We ran r²SCAN on CuMn2S4 [Fd-3m] and found that its log moment slope with log volume is 0.83 and its hydrostatic bulk modulus is 87.4 GPa.
We ran r²SCAN on V2Pd13 [P-1] and found that its log moment slope with log volume is 3.44 and its hydrostatic bulk modulus is 181 GPa.
We ran r²SCAN on Y12Ni6Ge [Im-3] and found that its log moment slope with log volume is 6.71 and its hydrostatic bulk modulus is 60.1 GPa.
When L12 CrPd3 [Pm-3m] is calculated with r²SCAN, the log moment slope with log volume is 0.55 and the hydrostatic bulk modulus is 169 GPa.
We ran r²SCAN on Zr3Fe7B2 [R-3m] and found that its log moment slope with log volume is 1.31 and its hydrostatic bulk modulus is 153 GPa.
When Fe2Rh2Pt5 [Fmmm] is calculated with r²SCAN, the log moment slope with log volume is 0.69 and the hydrostatic bulk modulus is 243 GPa.
We ran r2SCAN+rVV10 on KEuCu2Te4 [P4mm] and found that its log moment slope with log volume is 0.03 and its hydrostatic bulk modulus is 34.9 GPa.
We ran r²SCAN on Mn4FeAl5 [P4/mmm] and found that its log moment slope with log volume is 1.07 and its hydrostatic bulk modulus is 101 GPa.
We ran r²SCAN on CoRh3Ga2 [P4/mmm] and found that its log moment slope with log volume is 0.13 and its hydrostatic bulk modulus is 212 GPa.
When Ba6Os2ON6 [R-3] is calculated with r²SCAN, the log moment slope with log volume is 0.00 and the hydrostatic bulk modulus is 58.6 GPa.
When CaFeCoB2 [I-4m2] is calculated with r²SCAN, the log moment slope with log volume is 0.37 and the hydrostatic bulk modulus is 98.6 GPa.
We ran r²SCAN on Ti6MnGa2 [P-62m] and found that its log moment slope with log volume is 6.14 and its hydrostatic bulk modulus is 100 GPa.
When HfCoNiSn [F-43m] is calculated with r²SCAN, the log moment slope with log volume is 1.14 and the hydrostatic bulk modulus is 159 GPa.
We ran r²SCAN on Ta8Co [I4/mmm] and found that its log moment slope with log volume is 2.40 and its hydrostatic bulk modulus is 199 GPa.
We ran r²SCAN on W2Mn3Si [P63/mmc] and found that its log moment slope with log volume is 2.03 and its hydrostatic bulk modulus is 252 GPa.
When Y8CN3 [R-3m] is calculated with r2SCAN+rVV10, the log moment slope with log volume is 5.10 and the hydrostatic bulk modulus is 73.4 GPa.
We ran r²SCAN on CaCoPdGe2 [I-4m2] and found that its log moment slope with log volume is 1.22 and its hydrostatic bulk modulus is 92.5 GPa.
When Cr4SnTe8 [R-3m] is calculated with r2SCAN+rVV10, the log moment slope with log volume is 0.41 and the hydrostatic bulk modulus is 31.9 GPa.
When ZrMnSb2 [P-3m1] is calculated with r²SCAN, the log moment slope with log volume is 0.47 and the hydrostatic bulk modulus is 69.0 GPa.
We ran r2SCAN+U on Ba4YMn3O12 [R-3m] and found that its log moment slope with log volume is 0.54 and its hydrostatic bulk modulus is 117 GPa.
We ran r²SCAN on Sc6AlAs2 [P-62m] and found that its log moment slope with log volume is 0.20 and its hydrostatic bulk modulus is 79.3 GPa.
We ran r²SCAN on Mn3Ir [P4/mmm] and found that its log moment slope with log volume is 0.66 and its hydrostatic bulk modulus is 127 GPa.
When NiRh8 [I4/mmm] is calculated with r²SCAN, the log moment slope with log volume is 5.45 and the hydrostatic bulk modulus is 271 GPa.
We ran r²SCAN on Fe2Ge [Pnma] and found that its log moment slope with log volume is 0.98 and its hydrostatic bulk modulus is 111 GPa.
When CrCo4Al5 [P4/mmm] is calculated with r²SCAN, the log moment slope with log volume is 2.10 and the hydrostatic bulk modulus is 146 GPa.
When Ni5Pt4 [I4/mmm] is calculated with r²SCAN, the log moment slope with log volume is 1.01 and the hydrostatic bulk modulus is 219 GPa.
We ran r²SCAN on V3Cr2Co [P4/mmm] and found that its log moment slope with log volume is 4.49 and its hydrostatic bulk modulus is 163 GPa.
We ran r²SCAN on Fe3Co4Si [I4/mmm] and found that its log moment slope with log volume is 0.37 and its hydrostatic bulk modulus is 209 GPa.
When ZrTi2In [P4/mmm] is calculated with r²SCAN, the log moment slope with log volume is 1.73 and the hydrostatic bulk modulus is 95.3 GPa.
When Hf3VS8 [C2/m] is calculated with r2SCAN+rVV10, the log moment slope with log volume is -0.09 and the hydrostatic bulk modulus is 29.0 GPa.
When MnAu4Sn [P4/mmm] is calculated with r²SCAN, the log moment slope with log volume is 0.21 and the hydrostatic bulk modulus is 112 GPa.
We ran r²SCAN on Y7Sc [Fm-3m] and found that its log moment slope with log volume is 0.98 and its hydrostatic bulk modulus is 38.3 GPa.